Calculated properties

film of P3121 BiPO4(10-10) on Fm-3m ZrO2(111) by r²SCAN+rVV10 -> separation work 1.28 J m-2, interface dipole potential step ΔV 0.55 eV
TiN(001) deposited on Ta-terminated Ta2N(0001) by r²SCAN+rVV10 -> ideal work of separation (W_sep) 3.35 J m-2, interfacial work of adhesion (bounded above by 2γ of the metal) 2.94 J m-2, Young's contact angle 0 degrees
film of P21/m TaSe3(001) on I-42d SiO2(100) by r²SCAN+rVV10 (remark: this method failed a lab check: work of separation) -> separation work 0.19 J m-2
film of I41md NbP(001) on F-43m GaN(110) by r²SCAN+rVV10 (remark: this method failed a lab check: work of separation) -> separation work 1.96 J m-2
film of Cmcm YBO3(100) on Cmcm SnSe(010) by r²SCAN+rVV10 -> separation work 0.61 J m-2, interface dipole potential step ΔV -0.50 eV
P63/mmc Mg(0001) on P4/nmm AgLaOS(001) by r²SCAN+rVV10 (remark: this method failed a lab check: work of separation) -> separation work 1.62 J m-2
Ag(111) deposited on Mo2C(101) by r²SCAN+rVV10 -> ideal work of separation (W_sep) 2.30 J m-2, interfacial work of adhesion (bounded above by 2γ of the metal) 2.30 J m-2, Young's contact angle 31 degrees
film of P-43m Cu3TaTe4(110) on P-62m SrP(10-10) by r²SCAN+rVV10 -> separation work 1.17 J m-2, interface dipole potential step ΔV 1.58 eV
film of P-43m Cu3TaSe4(110) on F-43m InSb(110) by r²SCAN+rVV10 -> separation work 0.45 J m-2
film of I41md NbP(001) on Fd-3m YRh2(100) by r²SCAN+rVV10 (remark: the work of separation and contact potential missed their lab checks) -> separation work 3.28 J m-2, ΔΦ (NbP relative to YRh2) 0.25 eV
film of Fm-3m NbN(100) on P-62m Pd2Si(10-10) by r²SCAN+rVV10 -> separation work 2.01 J m-2, shortest nearest-neighbour distance across the interface 2.22 Å, ΔΦ (NbN relative to Pd2Si) -1.59 eV
film of P41212 TeO2(101) on I-42d SiO2(101) by r²SCAN+rVV10 -> separation work 0.98 J m-2, interface dipole potential step ΔV -0.61 eV
film of P4/mmm MnAl(001) on Fm-3m Co2FeSi(100) by r²SCAN+rVV10 -> separation work 5.79 J m-2, ΔΦ (MnAl relative to Co2FeSi) 0.12 eV
CuZn(110) deposited on rutile-type TiO2(110) by r²SCAN+rVV10 (remark: this method failed a lab check: a work of adhesion's change between two substrates) -> ideal work of separation (W_sep) 0.76 J m-2, interfacial work of adhesion (bounded above by 2γ of the metal) 0.76 J m-2, Young's contact angle 122 degrees
film of Pbcn Mo2C(010) on I-42d MgGeAs2(101) by r²SCAN+rVV10 (remark: this method failed a lab check: work of separation) -> separation work 2.28 J m-2
film of C2/c CaGa4O7(20-1) on P63/mmc BaAgP(0001) by r²SCAN+rVV10 -> separation work 1.79 J m-2, interface dipole potential step ΔV 1.69 eV
film of P-3m1 SiTe2(10-10) on F-43m ZnSe(110) by r²SCAN+rVV10 (remark: this method failed a lab check: work of separation) -> separation work 0.13 J m-2
film of P43212 SiO2(101) on Cmce BaSiN2(010) by r²SCAN+rVV10 -> separation work 1.52 J m-2, interface dipole potential step ΔV 3.21 eV
film of Fm-3m VN(100) on Fm-3m CrN(100) by r²SCAN+rVV10 (remark: this method failed a lab check: work of separation) -> separation work 4.01 J m-2
film of P43212 ZnP2(001) on P3221 SiO2(01-11) by r²SCAN+rVV10 -> separation work 0.44 J m-2, interface dipole potential step ΔV -0.58 eV
film of F-43m BeS(110) on Ia-3d Y3Al5O12(110) by r²SCAN+rVV10 -> separation work 1.48 J m-2, interface dipole potential step ΔV 2.15 eV
film of P-62m TaN(10-10) on I-42m Cu2CdGeSe4(103) by r²SCAN+rVV10 (remark: this method failed a lab check: work of separation) -> separation work 2.12 J m-2
Fm-3m Li2O(111) on Cmc21 Si2N2O(100) by r²SCAN+rVV10 -> separation work 0.31 J m-2, interface dipole potential step ΔV -0.21 eV
P63/mmc CuS(0001) on Cmcm CrB(111) by r²SCAN+rVV10 -> separation work 1.65 J m-2, shortest nearest-neighbour distance across the interface 2.03 Å, ΔΦ (CuS relative to CrB) 0.54 eV
film of P-43m Cu3TaTe4(110) on F-43m AlSb(110) by r²SCAN+rVV10 -> separation work 0.44 J m-2
film of P-43m Cu3TaS4(110) on Pnma Sb2Se3(101) by r²SCAN+rVV10 -> separation work 0.37 J m-2
film of Fd-3m Si(111) on Pnma SrCaGe(100) by r²SCAN+rVV10 -> separation work 1.42 J m-2, interface dipole potential step ΔV 2.54 eV
film of I41md NbP(001) on Pm-3m MgAg(100) by r²SCAN+rVV10 (remark: the work of separation and contact potential missed their lab checks) -> separation work 2.25 J m-2, ΔΦ (NbP relative to MgAg) 0.32 eV
Pm-3m RbCaF3(100) on I23 Bi12GeO20(100) by r²SCAN+rVV10 -> separation work 0.57 J m-2, interface dipole potential step ΔV 0.07 eV
R-3m NaRhO2(10-11) on Cc Ga2S3(010) by r²SCAN+rVV10 -> separation work 0.91 J m-2, interface dipole potential step ΔV -2.23 eV
film of I41md NbP(001) on I4/m Hf5Te4(110) by r²SCAN+rVV10 (remark: the work of separation and contact potential missed their lab checks) -> separation work 1.14 J m-2, ΔΦ (NbP relative to Hf5Te4) 1.10 eV
film of P-62m Pd2Si(10-10) on Im-3m Nb(110) by r²SCAN+rVV10 -> separation work 3.81 J m-2, shortest nearest-neighbour distance across the interface 2.56 Å, ΔΦ (Pd2Si relative to Nb) 0.12 eV